Calculated properties

## hexagonal VPdS2 (P-6m2)
PBEsol results
phonon-limited resistivity at 300 K: 36 μΩ cm